First-principles data

| Crystal | Symmetry | Theory | Net magnetic moment [μB/atom] |
|---|---|---|---|
| V3AuN | Cmmm | DFT-r2SCAN | 0.00 |